Computed values

Sr2Sb2O2S3 (space group C2/m), neutral Sb_i defect, supercell of 27 atoms; r2SCAN+rVV10; net spin magnetic moment per cell 1 μ_B; highest spin magnetic moment among all atomic sites 0.145 μ_B
Ba3Ti2MnO9 (space group P-3m1), neutral Li_i defect, supercell of 45 atoms; AM05; net spin magnetic moment per cell 9.986 μ_B; highest spin magnetic moment among all atomic sites 3.451 μ_B